First-principles data

According to r²SCAN, triclinic BaAg2VSeS3 (P1) has a first moment of the normalized phonon density of states of 155 1/cm, a Debye temperature Θ_D based on the mean phonon frequency ⟨ω⟩ of 297 K, a width of the widest forbidden frequency range between phonon bands of 75 1/cm, a ZPVE of 28.8 meV atom⁻¹ and a specific heat c_v at 298 K of 0.322 J/(g K).